When the gas-phase DEA channel CuCl(NH2) + e⁻ → CuCl + NH2⁻ is calculated with B2GP-PLYP-D3(BJ)//ωB97X-D3(BJ) (remark: not checked against measurements; the double hybrid and the other functionals disagree), the thermochemical threshold Eth(0 K) is 0.85 eV.